Calculated properties

PBE gives Heusler CuAuZn$_2$ (remark: doubtful: the cell and its end members may not have kept one structure) an energy of mixing from CuZn and AuZn in the Pm-3m structure of 3.378 meV/atom.